Computed values

orthorhombic Sr(AsF6)(BF4) (Pnma, orthorhombic) was studied in r2SCAN meta-GGA, where its hole mass (along b) equals 11 m_e.
Within r2SCAN meta-GGA, rhombohedral Na8CeSi6O18 (R-3m, rhombohedral) is found to have a hole mass (in the ab plane) of 6.4 m_e and a hole mass (along c) of 12 m_e.
Within r2SCAN meta-GGA, kröhnkite (Na2Cu(SO4)2·2H2O) is found to have a hole mass (along c) of 3.7 m_e and a hole mass (normal to the bc plane) of 27 m_e.
Within r²SCAN+U, orthorhombic Ce4O3Cl4 (Pmm2, orthorhombic) is found to have a hole mass (along c) of 2.6 m_e, a hole mass (along a) of 5.6 m_e and a hole mass (along b) of 8.7 m_e.
Within r2SCAN meta-GGA, monoclinic Ag2PdCr2S6 (C2/m, monoclinic) is found to have a hole mass (along b) of 1.5 m_e, a hole mass (at 5° from a) of 2.3 m_e and a hole mass (at 5° from the normal to the ab plane) of 3.4 m_e.
triclinic C17H17N3O3 (P-1, triclinic) was studied in r²SCAN+rVV10, where its hole mass (along a) equals 3.5 m_e, its hole mass (along b) equals 10 m_e and its hole mass (normal to the ab plane) equals 25 m_e.
Within r2SCAN meta-GGA, monoclinic Sr2SnO(PO4)2 (C2/c, monoclinic) is found to have a hole mass (at 8° from [10−1]) of 3.4 m_e and a hole mass (at 4° from [101]) of 7.4 m_e.
Within r²SCAN+rVV10, tetragonal K4Mg3Cl10 (I4/mmm, tetragonal) is found to have a hole mass (in the ab plane) of 2.8 m_e and a hole mass (along c) of 12 m_e.
Within r2SCAN meta-GGA, tetragonal ordered Cd0.5Zn0.5GeAs2 (I-4, tetragonal) is found to have a hole mass (in the ab plane) of 0.38 m_e and a hole mass (along c) of 0.29 m_e.
K3ScSb2S6 (C2/m) was studied in r²SCAN+rVV10, where its hole mass (along b) equals 0.49 m_e and its hole mass (along a) equals 0.53 m_e.
Within r2SCAN meta-GGA, monoclinic Ba4ErRu3O12 (Cm, monoclinic) is found to have a hole mass (along b) of 9.4 m_e and a hole mass (at 7° from [101]) of 32 m_e.
CsRb2Au3Sb2 (R-3m) was studied in r²SCAN+rVV10, where its hole mass (in the ab plane) equals 0.69 m_e and its hole mass (along c) equals 0.35 m_e.
Ba3HfF10 (Cmcm) was studied in r2SCAN meta-GGA, where its hole mass (along c) equals 9.1 m_e, its hole mass (along a) equals 23 m_e and its hole mass (along b) equals 34 m_e.
tetragonal CaCoN (P42/mmc, tetragonal) was studied in r2SCAN meta-GGA, where its hole mass (in the ab plane) equals 0.26 m_e and its hole mass (along c) equals 0.056 m_e.
Within r2SCAN meta-GGA, Sc2Se3 (Fddd) is found to have a hole mass (along b) of 0.55 m_e, a hole mass (along a) of 0.58 m_e and a hole mass (along c) of 0.58 m_e.
monoclinic ZnBeTe2 (Cm, monoclinic) was studied in r²SCAN+rVV10, where its hole mass (along b) equals 0.20 m_e, its hole mass (at 25° from the normal to the ab plane) equals 0.52 m_e and its hole mass (along [10−1]) equals 1.8 m_e.